Compound, Space group, System, Functional, Remark, Semi-local DFT electron affinity (EA) [eV], Semilocal ionization energy [eV]
BiTa6O30As5, P1, (001) surface, r²SCAN+rVV10, a learned potential puts a cut that couldn't be used 0.07 J/m² lower, 7.75, 9.78
AlScN2, Pna21, (100) surface, r²SCAN+rVV10, -, 1.39, 4.78
In3AgAs2S2, P-4m2, (001) surface, r²SCAN+rVV10, -, 5.13, 5.42
MgB12C2, Imma, (101) surface, r²SCAN+rVV10, about 0.6 eV less on a face of like energy, 3.54, 5.92
Zn4Se3S, P-43m, (110) surface, r²SCAN, -, 4.10, 6.04
In7Te10, R32, (01-12) surface, r²SCAN+rVV10, a learned potential puts a cut that couldn't be used 0.11 J/m² lower, 4.02, 5.34
Ba8K4SbAs3O4, Pm, (001) surface, r²SCAN+rVV10, -, 0.55, 1.89
SbAsO5, C2, (100) surface, r²SCAN+rVV10, -, 6.56, 7.93